First-principles data

Th3P4-type La3Se4, selenium-site bromine (Br_Se), 1/16 substitution by r2SCAN -> cell parameter a 9.127 Å, mean dopant–neighbour distance over the 9 closest atoms 3.369 Å, ΔV_atom/V_atom 0.696 %
GaSc5N6 [P4/mmm, tetragonal], nitrogen-site silicon (Si_N) (site 3 of 4), with 8.33% silicon by r2SCAN -> cell parameter a 3.276 Å, unit-cell parameter c 13.47 Å, mean dopant–neighbour distance over the 6 closest atoms 2.392 Å, ΔV_atom/V_atom 7.695 %
Sn2In3NiY3 [P-62m, hexagonal] by PBEsol -> N(E) within ~0.2 eV of EF 0.573 states/eV per atom
Ti4InSiC2 [P-6m2], (11-20) surface, 4.6 Å film by HSE06 -> calculated energy gap 0.00 eV
AlSiTe [R-3m, rhombohedral] by rVV10 -> calculated min. direct gap 1.012 eV
Al4NiCo2Rh [R-3m, rhombohedral] by LDA -> net magnetic moment μ 0.10 μB/atom
Al5P4Sb [Cm, monoclinic] by HSE12s -> calculated energy gap 1.22 eV
UOSe [P4/nmm, tetragonal], selenium-site chlorine (Cl_Se), with 25% chlorine by rev-vdW-DF2+U -> net spin magnetization integrated over the cell 8.889 μB, highest spin magnetic moment among all atomic sites 2.600 μB